{"compound": "orthorhombic Cu1 K2 S4 V1", "space_group": "Fddd, no. 70", "method": "DD-r²SCANH with spin-orbit coupling", "excess of the least direct gap over the band gap by DD-r2SCANH [eV]": 0.21}